When the (001) face of orthorhombic TaRh2 in Pnma (t_film = 8.2 Å) is calculated with GGA-PBEsol, the surface energy γ is 2.53 J m⁻². When the (11-20) face of rhombohedral AgAl7 in R-3m (t_film = 7.2 Å) is calculated with SOGGA (remark: doubtful: it includes the strain energy of another functional's geometry), the surface energy γ is 1.25 J m⁻². We ran Stillinger-Weber (force field) on the (010) face of orthorhombic Cd4HgS4Se in Imm2 (t_film = 8.3 Å) and found that its surface energy γ is 0.83 J m⁻². When the (110) face of tetragonal Y5ScAl4 in P4/mmm (t_film = 10.1 Å) is calculated with r²SCAN, the surface energy γ is 1.15 J m⁻². When the (100) face of tetragonal YTaAl in P4/nmm (t_film = 10.1 Å) is calculated with GGA-PBEsol, the surface energy γ is 1.72 J m⁻². We ran mBEEF on the (110) surface of NbRu2Fe in P4/mmm (8.8 Å film) (remark: doubtful: it includes the strain energy of another functional's geometry) and found that its surface energy γ is 2.31 J m⁻². We ran GGA-PBEsol on the (100) surface of Ag7Cu2 in P-1 (14.4 Å film) (remark: doubtful: a label or description may not fit the structure that was computed) and found that its surface energy γ is 1.29 J m⁻². We ran HSE on the (100) face of tetragonal RhPt3 in I4/mmm (t_film = 5.8 Å) (remark: doubtful: it includes the strain energy of another functional's geometry) and found that its surface energy γ is 2.12 J m⁻². We ran r²SCAN+SOC on the (100) face of tetragonal SrPdSb in I4_1md (t_film = 4.5 Å) (remark: doubtful: it includes the strain energy of another functional's geometry) and found that its surface energy γ is 0.84 J m⁻². We ran EAM (force field) on the (110) face of tetragonal ordered Zr0.2Ti0.8Fe in P4/mmm (t_film = 8.4 Å) and found that its surface energy γ is 1.92 J m⁻². We ran r²SCAN+rVV10 on the (001) face of tetragonal Ba2ScO4 in I4/mmm (t_film = 19.8 Å) and found that its surface energy γ is 0.67 J m⁻². We ran GGA-PBEsol on the (0001) face of rhombohedral Mg3Ni2In2 in R-3m (t_film = 13.9 Å) and found that its surface energy γ is 0.98 J m⁻².